Compound & Space group & Case & Theory & Remark & Total magnetic moment per atom [μB/atom] & measured \\
\hline
MnNiO$_2$ & Cmmm & on the lattice of MgNiO2 & DFT (PBEsol) & - & 1.1 & - \\
F$_6$MoNaTl$_2$ & Fm$\bar{3}$m & +1% biaxial strain in the (111) plane & r2SCAN meta-GGA & - & 0.3 & - \\
Ca4Pt2FeNiN2 & I4/mmm & - & DFT (PBEsol) & - & 0.1 & - \\
MgMn$_2$O$_3$ & C2/m & - & DFT (PBEsol) & - & 0.0 & - \\
CdI2-type vanadium diiodide & P$\bar{3}$m1 & - & GAM & - & 1.0 & - \\
Sr2Cr3As2O2 & I-4m2 & -3% biaxial strain in the (001) plane & DFT-LDA & - & 0.4 & - \\
FeZn$_5$ & R32 & - & PBEsol+SOC & not the ground state & 0.3 & - \\
B$_2$Fe$_3$Pt & Fmm2 & - & DFT (PBEsol) & - & 1.1 & - \\
CoPdNi4 & Cmmm & +2.25% biaxial strain in the (001) plane & DFT-LDA & - & 0.8 & - \\
Co2PdNi2 & C2/m & - & r2SCAN meta-GGA & - & 1.1 & - \\
Mn2RhB2 & Cmmm & +3% shear strain between [010] and [001] & r2SCAN-L & - & 1.2 & - \\
CoNi & R$\bar{3}$m & - & optB86b-vdW & - & 1.1 & Co0.5Ni0.5 (alloy, fcc, Fm-3m): saturation moment per atom 1.173 μB (298 K) \\